Calculations on InGaZnO4 (R3m) with H on 1.56% of the O sites (7.7×10²⁰ cm⁻³) (crystal with Ga and Zn in separate layers, periodic array of neutral dopants, site beside 1 Ga and 3 Zn, at the undoped r2SCAN lattice, no spin-orbit coupling) with TASK on r²SCAN geometries (remark: not checked against measurements; the Fermi level is uncertain) yield a penetration of the Fermi level into the conduction band of 0.819 eV.
With rev-vdW-DF2, we obtain for CH2C(a) → CHC(a) + H(a) on the Al-terminated (001) face of θ-CuAl2 (remark: this method missed its lab check) an activation barrier relative to the adsorbed reactant of 1.43 eV.
Calculations on a vacant Al site (VAl) in intermetallic Ni5Al3 (Cmmm, orthorhombic) (the 4j Al site, with the a axis shorter than b) with PBEsol + defect scattering theory (remark: not checked against measurements) yield a direction-averaged residual resistivity per atomic percent in the dilute limit of 11.6 μΩ cm per at.%.
With HSE06 + one-dimensional multiphonon theory, we obtain for Ti on Si's site next to a vacancy of C in 4H-SiC (P63mc) (on the hexagonal site of C and the quasi-cubic site of Si, net spin 1 μB at charge +1 and 0 μB at charge 0) (remark: the spin is unsure; such values missed their lab check badly, and real capture can be far faster) a direct MPE hole capture cross section at 300 K (initial charge 0) of 1.3e-19 cm², a direct MPE hole capture cross section at 150 K (initial charge 0) of 8.1e-20 cm², a direct MPE hole capture cross section at 450 K (initial charge 0) of 2.7e-19 cm², a C_p (300 K, direct multiphonon capture, defect charge q = 0 before capture) of 1.2e-12 cm³/s and an E_a of the hole-capture cross-section σ_p(T) around 300 K (initial charge state q = 0) of 0.04 eV.
With binary-encounter-Bethe (BEB) theory on Hartree-Fock orbitals with an ωB97M-V threshold, we obtain for gaseous CoCl(CO)3 (name: tricarbonylchlorocobalt) (remark: not checked against measurements; Hartree-Fock's electronic state may differ from DFT's; a ground state's spin is unsure) a peak total electron-impact ionisation cross-section of 12.8 Å² and a position of the maximum in the electron ionisation cross-section of 95 eV.
Calculations on hydrolytic cleavage of the silicon–oxygen bond of the SiO2 model compound Si(OH)2F-OSi(OH)3 by H2O in an aqueous medium (3 additional explicit water molecules, pure water, associative mechanism) with r²SCAN-D4/SMD//B3LYP-D4 (remark: this method missed its lab check; in ωB97M-V/SMD it lies below a neighboring minimum, so is no barrier from that side) yield a ΔG(separated reactants → TS2) at 25 °C (H transfer) of 30.7 kJ/mol and a Gibbs free energy of TS3 (H transfer) relative to the separated reactants at 25 °C of 36.2 kJ/mol.
With r²SCAN, we obtain for a Zn atom (neighbours O at 1.91, 1.92, 1.96 and 2.02 Å; nearest metal In at 3.08 Å) in amorphous 3:1:2 indium-gallium-zinc oxide (non-defective cell, melt-quench realization 5) (remark: not checked against measurements; a learned potential made the glass) a Zn 1s binding energy shift without final-state effects, relative to the Zn average in the defect-free film of -0.20 eV.
Calculations on a Zn atom (bonded to 4 O at 1.93 to 2.12 Å) in a-InGaZnO4 (cooling rate 270 K/ps) (non-defective cell, melt-quench realization 6) with HSE06 on r²SCAN geometries (remark: such values missed their lab check; a learned potential made the glass) yield a ⁶⁷Zn NMR quadrupolar coupling parameter C_Q of 25.4 MHz.
Calculations on the reaction Ru(EtCp)(dmpd) → C14H19Ru* + H* (by C-H scission; Ru(EtCp)(dmpd) = (2,4-dimethylpentadienyl)(ethylcyclopentadienyl)ruthenium) at a full inhibitor layer of 3-hexyne (bound by hexyne → C6H9* + ½ H2; 3.2 per nm²), less one molecule per cell, on clean (0001) surface of ruthenium (cell footprint 1.57 nm²) with rev-vdW-DF2//r²SCAN+rVV10 (remark: not checked against measurements) yield a ΔE_r for forming the adsorbed products from the non-interacting reactants of 0.43 eV.
With r²SCAN+rVV10, we obtain for tetragonal (P42/nmc) HfO2 with In on 6.25% of the cation sites and Ta on 6.25% of the cation sites (stress-free, one quasi-random Hf28In2Ta2O64 cell) an effective coordination number around In of 5.9, a mean bond length of indium atoms of 2.171 angstrom, an effective coordination number around Hf of 6.5, a mean bond length of hafnium atoms of 2.131 angstrom, an effective coordination number around Ta of 5.1 and a mean bond length of tantalum atoms of 1.968 angstrom.
Calculations on As replacing Al (AsAl) in α-Al2O3 (R-3c, rhombohedral) (charge state +2) with r²SCAN (remark: such values missed their lab check) yield an initial-state O 1s core-level binding-energy shift relative to the perfect crystal, averaged over 3 atoms 1.8 Å from the defect center of 2.17 eV, an initial-state O 1s core-level binding-energy shift relative to the perfect crystal, averaged over 3 atoms 1.9 Å from the defect center of 2.03 eV and an initial-state O 1s core-level binding-energy shift relative to the perfect crystal, averaged over 3 atoms 3.2 Å from the defect center of 0.81 eV.
With LAK on r²SCAN geometries, we obtain for an O atom (bonded to 2 Ga and 1 Zn at 1.85 to 2.02 Å) in amorphous Ga-Zn oxide (Ga:Zn = 5:1) (defect-free, quenched sample 1) (remark: such values missed their lab check; a learned potential made the glass) an electric quadrupole coupling constant C_Q of the O-17 nucleus of 5.61 MHz.
With GGA-PBEsol, we obtain for perovskite SrTiO3 with 2 La for Sr and 2 Sc for Ti in 8 formula units (one quasi-random cell, stress-free, space group Cc, pseudocubic axes a ≤ b ≤ c) (remark: not checked against measurements; the cell is polar, so this may be a frozen ferroelectric's response; its symmetry isn't settled; omits the quantum motion that keeps real SrTiO3 non-polar; includes local shifts around the defects) an ionic polarisation using formal charges of 19.4 μC/cm2.
Calculations on 1-dimethylamino-2-propanol adsorbed on α-cristobalite SiO2(101) with 4.9 single silanols per nm² (not dissociated, surface concentration 0.61E14 cm-2) with r²SCAN+rVV10 yield a net atoms-in-molecules (Bader) charge on the adsorbate of 0.13 e and a change in vacuum level on adsorption of -0.68 eV.
Calculations on an O atom (neighbours Zn at 1.94 Å (which has 4 O), In at 2.03 Å (4 O), In at 2.03 Å (6 O)) in amorphous 10:1:1 indium-gallium-zinc oxide (sample from quench run 4, no defects, structurally rearranged to lower energy, line broadening of 1 eV, absolute energy scale set by the measured peak of ZnO) with r²SCAN with a full core hole (remark: not checked against measurements; a learned potential made the glass) yield an O K-edge absorption intensity at the top of peak 1 of 2 (as a cross section) of 0.79 Mb and a X-ray absorption cross-section σ at the 2nd of 2 O K-edge peaks of 0.96 Mb.
Calculations on Cu replacing Ti (CuTi) in tetragonal O3PbTi (P4mm, tetragonal) (μ_i = μ_i(pure element) for every species) with r²SCAN with HSE06 band edges (remark: not checked against measurements) yield a defect formation energy with E_F halfway between the VBM and CBM of 7.80 eV and a stable charge state q at midgap E_F of -2 e.